First-principles data

formula, case, method, remark, "surface energy (mean of both faces, relative to the equally strained crystal) [J/m²]", energy relative to the bulk monoclinic (P21/c) phase without strain [meV per cation]
"slab model of the orthorhombic Pca21 Hf0.5Zr0.5O2 (010) surface (free-standing, 6 cation layers)", "bare slab strained biaxially to -1.5%, with c as the polar axis and Hf planes alternating with Zr planes", one-shot HSE06 on r2SCAN+rVV10 orbitals and geometries, not checked against measurements; it may have no barrier to the lower form; only metastable, 1.90, 596.5